Calculated properties

formula & symmetry & case & theory & remark & result \\
\hline
cubic Y2O3 & Ia-3 & Bi on Y's site, on the Y site with 6 O neighbours at a mean 2.28 Å, net spin 0 μB at charge +2 and 1 μB at charge +1 & r²SCAN & one charge is never the lowest (negative U); this method missed its lab check & trap level E$_t$ − E$_v$ (2+/1+) 1.16 eV; trap depth E$_c$ − E$_t$ (2+/1+) 3.51 eV \\
the reactant complex of the gas-phase silylation Cu(P(CH3)3)(acac) + Si2H6 → Cu(P(CH3)3)(SiH3) + SiH3OC(CH3)(CHC(CH3)(O)) & - & singlet; acac: acetylacetonate & ωB97X-D3(BJ) & - & scissile Cu–O bond distance 2.00 Å; Cu–O Mayer BO (bond cleaved in the reaction) 0.76; length of the silicon–silicon bond that breaks during the reaction 2.33 Å; Mayer index for the Si–Si bond that undergoes scission 0.93; r_Cu–Si (bond formed during the reaction) 3.08 Å; Mayer bond order for the copper–silicon bond established in the course of the reaction 0.06 \\
water attack on the SiN_x model cluster SiF$_3$-NHSiH$_3$ in the aqueous phase with rupture of the Si–N bond & - & neat H₂O, 6 added explicit H₂O, associative route other than the lowest-lying one located & r2SCAN-D4/SMD//B3LYP-D4 & this method missed its lab check; rough, as a constrained structure stands in for a saddle; ωB97M-V's Si-N barriers are far below those from measured etch rates & Gibbs free energy barrier at 25 °C (largest rise from the reactants or any preceding minimum) 24.4 kJ/mol \\
($\bar{1}$11) face of monoclinic-phase HfO$_2$ hydroxylated to 2.3 terminal and 2.3 bridging OH nm⁻² with 2.3 coadsorbed H$_2$O nm⁻² & - & surface Hf atom (bonded to 6 O, and to 2 F of the adsorbate; 1.6 Å below the adsorbate-free surface's top heavy atom) beside reacted F2 (split into 2 × F (on Hf)), coverage = 0.76/nm2 & HSE06 ΔSCF on r2SCAN+rVV10 geometries & its lab check passed, but had no case like this; its calibration, in a metal, may not carry over; other products may be lower; less sure for a transition metal in a compound & binding energy E$_b$ of the hafnium 4f7/2 level with respect to the vacuum level of the surface without adsorbates (calibrated to one measured line) 21.14 eV \\
In-Ga-Zn oxide (amorphous, 3:2:1 metal atomic ratio) & - & O atom (neighbours Zn at 2.04 Å (which has 4 O), Zn at 2.05 Å (3 O), In at 2.06 Å (6 O), In at 2.13 Å (6 O); 3.56 Å from the defect) at an O vacancy holding one H (charge -1; as H on metal; the missing O was bonded to 1 In, 1 Ga and 1 Zn; nearest metals In at 1.9 Å, Ga at 2.0 Å, Zn at 2.4 Å, In at 2.5 Å and Ga at 3.0 Å) & HSE06 on r2SCAN geometries & such values missed their lab check; a learned potential made the glass; it may ionize in a larger cell; metals trap two of the electrons, and in HSE06 such forms are almost never as stable as charge +1; includes a lasting rearrangement of the glass & ¹⁷O NMR quadrupolar coupling parameter C_Q 3.47 MHz; asymmetry parameter η of the electric field gradient tensor 0.75 \\
Zr & P63/mmc & C migration by the interstitial mechanism, in the slowest direction, along [001] & r2SCAN+rVV10 + harmonic transition-state theory on rescaled r2SCAN geometries and vibrations & the same calculation in r2SCAN missed its lab check on diffusivities & log₁₀ D (D in m²/s) at 100 °C -38.1; log₁₀ D (D in m²/s) at 400 °C -23.7; log₁₀ D (D in m²/s) at 800 °C -17.0; activation energy for diffusion from the Arrhenius slope at 400 °C 2.39 eV; log10 D$_0$ (D$_0$ in m²/s, T = 400 °C) -5.8 \\
Ge & - & Al-S pair (Al$_{Ge}$–S$_{Ge}$), total magnetization (μB): 1 for q = 0, 0 for q = -1 & DD-r2SCAN & it has rearranged away from the named sites; one vibration describes it poorly; from an extrapolated curve; such barriers missed their lab check, and real ones can be far lower & classical h⁺ capture barrier (CCD curve crossing, q$_{initial}$ = -1) 0.00 eV \\
the aqueous cleavage of the Si-N bond of Si(NH2)F2-N(SiH3)2 (a cluster model of silicon nitride) by H3PO4 with H3O⁺ & - & 3 further explicit waters, etchant at 1 mol/L, its parts already together, associative path & LC-ωPBE-D3(BJ)/SMD//B3LYP-D4 & this method missed its lab check & Gibbs free energy of the reactant complex relative to the separated reactants at 25 °C 9.3 kJ/mol; Gibbs energy change from the separated reactants to the first intermediate (adduct) at 25 °C -25.7 kJ/mol; free energy of the second transition state (formation of the Si–O bond) relative to the isolated reactants at 25 °C -14.2 kJ/mol; free energy of intermediate 2 (an adduct) with respect to the isolated reactants at 25 °C -33.3 kJ/mol; ΔG(TS3, H transfer) vs. separated reactants at 25 °C -10.8 kJ/mol; G(INT3, adduct) − G(separated reactants) at 25 °C -62.0 kJ/mol \\